According to r2SCAN+SOC, a neutral Hf vacancy in Sc4HfN4 in R-3m (36-atom cell) has a N(E) within ~0.4 eV of E_F of 0.297 states/eV per atom. At the PBEsol level, Ta incorporated on the Nb sublattice in Ru6Nb2B in Fm-3m, No. 225 (1 in 8) shows a N(E) within ~0.4 eV of E_F of 0.716 states/eV per atom. At the HSE06 level, Sb substituting for Ge (site 9 of 11) in SnGe11 in P1 (1 in 33) shows a N(E) within ~0.4 eV of E_F of 0.172 states/eV per atom. According to LAK, the neutral N self-interstitial in WNb2HfN4 in P-6m2, No. 187 (32-atom cell) has a N(E) within ~0.4 eV of E_F of 0.289 states/eV per atom.